compound & space group & case & observed & theory & result \\
\hline
Ir$_{3}$Cr & Pm$\bar{3}$m & uniaxially strained by +1% along [111] & unstrained Ir3Cr (α', ordered Cu3Au type, Pm-3m): a = 3.801 Å & r²SCAN & unit-cell parameter a 3.815 Å; ρ$_{calc}$ 18.80 g cm⁻³; mean nearest-neighbour (NN) spacing 2.687 Å; shortest Cr–neighbor distance in the first coordination shell 2.687 Å; longest Cr–neighbour distance in the first coordination sphere 2.708 Å; mean lateral strain ε$_{lat}$ -0.157 % \\
ZrY$_{2}$LaO & P4/mmm & - & - & r²SCAN & unit-cell parameter a 4.733 Å; lattice parameter c 5.312 Å; ρ$_{calc}$ 5.915 g cm⁻³; mean nearest-neighbour (NN) spacing 2.621 Å \\
Ag4TiTe4 & I-42m & -1.5% biaxial strain in the (110) plane & - & r²SCAN & unit-cell parameter a 6.455 Å; lattice parameter c 12.52 Å; ρ$_{calc}$ 6.302 g cm⁻³; mean nearest-neighbour (NN) spacing 2.710 Å; shortest Te–neighbor distance in the first coordination shell 2.676 Å; longest Te–neighbour distance in the first coordination sphere 2.855 Å \\
OsSrRb$_{2}$O$_{6}$ & Fm$\bar{3}$m & - & - & r²SCAN & unit-cell parameter a 8.632 Å; ρ$_{calc}$ 5.625 g cm⁻³; mean nearest-neighbour (NN) spacing 2.155 Å \\
ordered LiIn$_{0.5}$Ga$_{0.5}$Se$_{2}$ & I$\bar{4}$ & - & - & r²SCAN & unit-cell parameter a 5.930 Å; lattice parameter c 11.29 Å; ρ$_{calc}$ 4.301 g cm⁻³; mean nearest-neighbour (NN) spacing 2.472 Å; shortest Li–neighbor distance in the first coordination shell 2.535 Å; longest Li–neighbour distance in the first coordination sphere 2.570 Å \\
CuAu$_{2}$SbSe$_{4}$ & I$\bar{4}$2m & P = 1 GPa & - & r²SCAN & unit-cell parameter a 5.785 Å; lattice parameter c 11.99 Å; ρ$_{calc}$ 7.407 g cm⁻³; mean nearest-neighbour (NN) spacing 2.463 Å; shortest Cu–neighbor distance in the first coordination shell 2.387 Å; longest Cu–neighbour distance in the first coordination sphere 2.387 Å \\
MoTiSi$_{2}$C$_{4}$ & P3m1 & - & - & r²SCAN & unit-cell parameter a 3.163 Å; lattice parameter c 10.79 Å; ρ$_{calc}$ 4.405 g cm⁻³; mean nearest-neighbour (NN) spacing 1.927 Å; shortest Ti–neighbor distance in the first coordination shell 1.969 Å; longest Ti–neighbour distance in the first coordination sphere 2.134 Å \\
InCsBr$_{2}$ & R$\bar{3}$m & +0.75% isotropic strain within the (0001) plane & - & r²SCAN & unit-cell parameter a 4.992 Å; lattice parameter c 23.64 Å; ρ$_{calc}$ 3.979 g cm⁻³; mean nearest-neighbour (NN) spacing 3.436 Å; shortest In–neighbor distance in the first coordination shell 3.377 Å; longest In–neighbour distance in the first coordination sphere 3.377 Å \\